Computed values

With DFT-HSE06, we obtain for Cd15Ga16SnO16N16 in P1, #1 a net magnetic moment μ of 0.0 Bohr magnetons per atom.
With DFT-r2SCAN, we obtain for Ti4Al2Bi in P4/mmm, #123 a net magnetic moment μ of 0.1 Bohr magnetons per atom.